Simulation summary

Within r2SCAN, ScZnSi [P63/mmc] is found to have a color coordinate L* of 77, a redness (a*) of 1, a CIELAB b* of 3 and a C* value in CIELAB color space of 3.
Within r2SCAN, ScRuIrSi2 [I-4m2] is found to have a color coordinate L* of 74, a redness (a*) of -2, a CIELAB b* of 7 and a C* value in CIELAB color space of 7.